First-principles data

Sn$_{2}$OF$_{2}$ (space group C2/m, monoclinic) was studied in DFT-HSE06, where its computed minimum direct band gap equals 3.37 eV, its computed SOC-corrected band gap equals 3.11 eV and its computed smallest direct gap including spin–orbit coupling (SOC) equals 3.35 eV.
Cu3Ga3Te4Se2 (space group C2) was studied in DFT-HSE06, where its computed minimum direct band gap equals 1.31 eV, its computed SOC-corrected band gap equals 1.11 eV and its computed smallest direct gap including spin–orbit coupling (SOC) equals 1.11 eV.
Na$_{2}$CaPd$_{2}$O$_{6}$ (space group C2/m, monoclinic) was studied in DFT-HSE06, where its computed minimum direct band gap equals 2.84 eV and its computed SOC-corrected band gap equals 2.62 eV.
Within DFT-HSE06, KU2O6 (space group F-43m) is found to have a computed minimum direct band gap of 3.05 eV.
Na$_{2}$MgMnCl$_{6}$ (space group R3, rhombohedral) was studied in DFT-HSE06, where its computed minimum direct band gap equals 5.67 eV.
Within DFT-HSE06, C$_{20}$H$_{16}$Br$_{2}$ (space group P-1, triclinic) is found to have a computed minimum direct band gap of 4.07 eV and a computed SOC-corrected band gap of 3.89 eV.
RbK3In2Cl6 (space group C2/m) was studied in DFT-HSE06, where its computed minimum direct band gap equals 4.24 eV and its computed SOC-corrected band gap equals 4.19 eV.
Within r²SCAN+rVV10, C5H5NICl (space group P-1) is found to have a computed minimum direct band gap of 1.78 eV and a computed SOC-corrected band gap of 1.58 eV.
Within DFT-HSE06, K$_{2}$MnSnF$_{6}$ (space group R-3, rhombohedral) is found to have a computed minimum direct band gap of 4.15 eV and a computed SOC-corrected band gap of 4.07 eV.
Within DFT-HSE06, Ni(NO$_{3}$)$_{2}$·6H$_{2}$O (space group P-1, triclinic) is found to have a computed minimum direct band gap of 5.09 eV.
Within DFT-HSE06, Sb$_{2}$O$_{2}$(Se$_{2}$O$_{5}$)(SeO$_{3}$)$_{2}$ (space group Pc, monoclinic) is found to have a computed minimum direct band gap of 3.70 eV, a computed SOC-corrected band gap of 3.70 eV and a computed smallest direct gap including spin–orbit coupling (SOC) of 3.70 eV.
Rb$_{2}$TlInF$_{6}$ (space group R-3, rhombohedral) was studied in DFT-HSE06, where its computed minimum direct band gap equals 5.87 eV, its computed SOC-corrected band gap equals 5.33 eV and its computed smallest direct gap including spin–orbit coupling (SOC) equals 5.73 eV.
V$_{2}$I$_{3}$Br (space group C2/m, monoclinic) was studied in DFT-HSE06, where its computed minimum direct band gap equals 3.73 eV and its computed SOC-corrected band gap equals 3.62 eV.
Na2CeUCl8 (space group P2/m) was studied in DFT-HSE06, where its computed minimum direct band gap equals 2.52 eV.
YbMnF$_{6}$ (space group P-1, triclinic) was studied in DFT-HSE06, where its computed minimum direct band gap equals 3.46 eV.
Na2BaTi2Si4O14 (space group Ima2) was studied in DFT-r2SCAN, where its computed minimum direct band gap equals 3.95 eV.
NaCaAsO$_{4}$ (space group Pnma, orthorhombic) was studied in DFT-HSE06, where its computed minimum direct band gap equals 5.71 eV and its computed SOC-corrected band gap equals 5.71 eV.
Within DFT-HSE06, Sr2BiMnS5 (space group Cmc21) is found to have a computed minimum direct band gap of 0.84 eV and a computed SOC-corrected band gap of 0.67 eV.
TlBiPa$_{2}$O$_{8}$ (space group I-4, tetragonal) was studied in DFT-HSE06, where its computed minimum direct band gap equals 3.47 eV, its computed SOC-corrected band gap equals 2.46 eV and its computed smallest direct gap including spin–orbit coupling (SOC) equals 3.28 eV.
Li$_{2}$TiOsO$_{6}$ (space group R3, rhombohedral) was studied in DFT-HSE06, where its computed minimum direct band gap equals 1.05 eV.
Fr2NiF4 (space group I4/mmm) was studied in DFT-HSE06, where its computed minimum direct band gap equals 6.05 eV and its computed SOC-corrected band gap equals 5.89 eV.
LiAc$_{2}$RuO$_{6}$ (space group C2/m, monoclinic) was studied in DFT-HSE06, where its computed minimum direct band gap equals 2.59 eV.
Within DFT-HSE06, Eu$_{3}$Al$_{2}$P$_{4}$ (space group C2/c, monoclinic) is found to have a computed minimum direct band gap of 0.88 eV.
Within r²SCAN+rVV10, KNbBr$_{6}$ (space group F-43m, cubic) is found to have a computed minimum direct band gap of 1.51 eV.